DFT results

MgCoNbO4 in P4122 by r2SCAN meta-GGA → net magnetic moment μ 0.29 μB per atom
WMoN2 in P3m1, +0.75% biaxial strain parallel to (0001) by PET-OMat-S (machine-learned potential) → cell volume per atom 10.3 Å³ per atom
Pb2CGe in R3m by PET-MAD-S 1.6 (machine-learned potential) → G_VRH 24.26 GPa, Young's modulus E in the Hill approximation 63.43 GPa, C11 86.16 GPa, C12 34.60 GPa, C13 38.65 GPa, C33 98.92 GPa
Li2SrTa2Se7 in I4/mmm by DFT-LDA → computed bandgap 0.00 eV
cesium magnesium fluoride in Pm-3m, +1.6% biaxial strain parallel to (001) by DFT (PBEsol) → static k value 8.0
germanium by DFT (PBE) → vt (polycrystal) 2.952 km s⁻¹, Debye temperature from elastic constants 336.8 K [experimental value: transverse speed of sound 3.2 km/s (cubic), Debye temperature 370 K (diamond)]
HfZrFeAl in F-43m by PET-OMat-S (machine-learned potential) → C11 116.4 GPa, C12 121.5 GPa, C44 -10.50 GPa
PbHgSe2 in P3m1 by DFT-LDA (remark: doubtful) → me* 0.28 m₀
InBSb2 in P3m1 by DFT (PBE) → cell volume per atom 26.5 Å³ per atom
Co2Pd2Mn in R3m, -2.4% biaxial strain in the (0001) plane by PET-OMat-S (machine-learned potential) → total energy per atom referenced to zero strain 13.84 meV/atom, direction-averaged in-plane stress σip (positive for tension) -6.746 GPa
Mg3Cd2Zn3O8 in P3m1 by MACE-MPA-0 (machine-learned potential) → formation energy from the elements -1.88 eV atom⁻¹
BaPb2As2O8 in P1, +2% biaxial strain parallel to (010) by GLLB-SC → me* 0.57 m₀